formula	case	theory	remark	result
homogeneous gas-phase protolytic reaction between BBr3 and N2H4 producing BBr2NHNH2 and HBr	-	PBE0-D3(BJ)//ωB97X-D3(BJ)	the same calculation in ωB97M-V missed its lab check on activation energies	enthalpy of the singlet transition state relative to the separated reactants at 298 K -29.4 kJ mol⁻¹
gas-phase reaction SiCl(CH3)3 + SiH3OH → Si(CH3)3(OSiH3) + HCl	second reactant: a molecular model of a lone silanol, in its smallest model; surface modeled: silica	PBE0-D3(BJ)//ωB97X-D3(BJ)	not checked against measurements	enthalpy of the singlet transition state relative to the separated reactants at 298 K 101.1 kJ mol⁻¹
the gas-phase reaction Ta(OEt)5 + H2 → TaH(OEt)4 + EtOH	-	PBE0-D3(BJ)	not checked against measurements; the saddle lies below the separated products	single-step enthalpy barrier at 298 K from separated reactants 102.2 kJ mol⁻¹; ΔS^‡ of the elementary step at 298 K and 1 bar, vs. separated reactants -125 J/(mol K)
the gas-phase reaction RhF3 + H2 → RhHF2 + HF	-	ωB97M(2)//PBE0-D3(BJ)	not checked against measurements; oxidative addition wasn't searched	single-step enthalpy barrier at 298 K from separated reactants 31.5 kJ mol⁻¹
gas-phase reaction BiH2(iPr) → BiH + C3H8	-	ωB97M(2)//PBE0-D3(BJ)	not checked against measurements; the products need a change of spin	Δ‡H at 298 K (one step) 143.9 kJ mol⁻¹
gas-phase reaction Ca(OiPr)2 → CaH(OiPr) + Me2CO	-	PBE0-D3(BJ)//ωB97M-V	not checked against measurements; the saddle lies below the separated products	Δ‡H at 298 K (one step) 123.0 kJ mol⁻¹
gas-phase reaction Ba(Me-amd)2 + H2O → Ba(OH)(Me-amd) + HMe-amd	Me-amd: N,N'-dimethylacetamidinato	PBE0-D3(BJ)	not checked against measurements; the saddle lies below the separated products; the reactants first form a complex; the barrier from the reactants' complex may be much higher	single-step enthalpy barrier at 298 K from separated reactants -77.4 kJ mol⁻¹; ΔS^‡ of the elementary step at 298 K and 1 bar, vs. separated reactants -153 J/(mol K)
the gas-phase reaction Lu(OiPr)3 → LuH(OiPr)2 + Me2CO	-	ωB97M(2)//PBE0-D3(BJ)	not checked against measurements; the saddle lies below the separated products	Δ‡H at 298 K (one step) 103.7 kJ mol⁻¹
gas-phase ligand exchange Ni(CH2CHCH2)Cp + SiH3N(CH3)2 → Ni(N(CH3)2)Cp + SiH3CH2CHCH2	-	PBE0-D3(BJ)//ωB97X-D3(BJ)	not checked against measurements	activation enthalpy at 298 K relative to the separated reactants on the triplet surface 100.1 kJ mol⁻¹
the gas-phase reaction SiH3F → SiH2 + HF	-	CCSD(T)//PBE0-D3(BJ)	not checked against measurements	Δ‡H at 298 K (one step) 372.1 kJ mol⁻¹
gas-phase reaction AlH2(OMe) → AlH3 + HCHO	-	CCSD(T)//PBE0-D3(BJ)	not checked against measurements; the saddle lies below the separated products	Δ‡H at 298 K (one step) 186.3 kJ mol⁻¹
gas-phase reaction Ir(allyl)(C2H4)2 + NH3 → Ir(NH2)(C2H4)2 + propene	-	CCSD(T)//PBE0-D3(BJ)	not checked against measurements; the barrier from the reactants' complex may be much higher	single-step enthalpy barrier at 298 K from separated reactants 116.1 kJ mol⁻¹
formation of Ir(SiH3)2(acac)(cod) from Ir(acac)(cod) and Si2H6 by gas-phase oxidative addition	acac: acetylacetonate, cod: 1,5-cyclooctadiene	ωB97M-V//ωB97X-D3(BJ)	this method missed its lab check on activation energies	enthalpy of the singlet transition state relative to the separated reactants at 298 K 37.4 kJ mol⁻¹
abstraction reaction PtCl2(CO)2 + SiH3 → PtCl(CO)2 + SiH3Cl in the gas phase	-	r2SCAN-D4//ωB97X-D3(BJ)	the same calculation in ωB97M-V missed its lab check on activation energies; strong spin-orbit coupling is left out	ΔH‡ (298 K, doublet path, vs. separated reactants) -49.2 kJ mol⁻¹
SiH3N(CH3)2 + Al(CH3)3 → SiH2(CH3)(N(CH3)2) + AlH(CH3)2 ligand-transfer reaction in the gas phase	-	PBE0-D3(BJ)//ωB97X-D3(BJ)	not checked against measurements	enthalpy of the singlet transition state relative to the separated reactants at 298 K 36.9 kJ mol⁻¹
gas-phase ligand exchange Pt(MeCp)(CH3)3 + Si2H6 → PtH(MeCp)(CH3)2 + CH3SiH2SiH3	-	ωB97M-V//ωB97X-D3(BJ)	not checked against measurements; part of the path wasn't followed, so the barrier may be higher	enthalpy of the singlet transition state relative to the separated reactants at 298 K 138.7 kJ mol⁻¹
the gas-phase reaction Ru(chd)(CO)2 + B(OH)(OSiH3)2 → RuH(OB(OSiH3)2)(chd)(CO)2	second reactant: a molecular model of boron's hydroxyl; surface modeled: silica; chd: 1,3-cyclohexadiene	ωB97M-V//ωB97X-D3(BJ)	not checked against measurements	enthalpy of the singlet transition state relative to the separated reactants at 298 K 70.6 kJ mol⁻¹
gas-phase ligand exchange between MoO2Cl2 and AlH(CH3)2 to form MoH(O)2Cl and Al(CH3)2Cl	-	r2SCAN-D4//ωB97X-D3(BJ)	not checked against measurements; the saddle lies below the separated products	enthalpy of the singlet transition state relative to the separated reactants at 298 K -78.8 kJ mol⁻¹
gas-phase reaction GeMe3(O2CH) → GeHMe3 + CO2	-	PBE0-D3(BJ)	not checked against measurements	Δ‡H at 298 K (one step) 186.1 kJ mol⁻¹; one-step activation entropy at 298 K and 1 bar -4 J/(mol K)
the gas-phase reaction Co(MeCp)2 + H2 → Co(MeCp)H + MeCpH	-	PBE0-D3(BJ)	not checked against measurements; the saddle lies below the separated products; a ground state's spin is unsure; the products need a change of spin; oxidative addition wasn't searched	single-step enthalpy barrier at 298 K from separated reactants 132.3 kJ mol⁻¹; ΔS^‡ of the elementary step at 298 K and 1 bar, vs. separated reactants -105 J/(mol K)
gas-phase protolysis Ir(EtCp)(chd) + HCl → Ir(chd)Cl + EtCpH	EtCpH: 1-ethylcyclopentadiene, chd: 1,3-cyclohexadiene	PW6B95-D3(BJ)//ωB97X-D3(BJ)	the same calculation in ωB97M-V missed its lab check on activation energies	enthalpy of the singlet transition state relative to the separated reactants at 298 K 107.5 kJ mol⁻¹
gas-phase reaction In(iPr-amd) + H2O → In(OH) + HiPr-amd	iPr-amd: N,N'-diisopropylacetamidinato	r2SCAN-D4//PBE0-D3(BJ)	not checked against measurements; the saddle lies below the separated products; the reactants first form a complex; the barrier from the reactants' complex may be much higher	single-step enthalpy barrier at 298 K from separated reactants -33.0 kJ mol⁻¹
homogeneous gas-phase silylation step NbCl5 + SiH2Cl2 → Nb(SiHCl2)Cl4 + HCl	-	r2SCAN-D4//ωB97X-D3(BJ)	not checked against measurements	enthalpy of the singlet transition state relative to the separated reactants at 298 K 116.6 kJ mol⁻¹
gas-phase reaction GeH3Cl → GeH2 + HCl	-	ωB97M(2)//PBE0-D3(BJ)	not checked against measurements	Δ‡H at 298 K (one step) 235.2 kJ mol⁻¹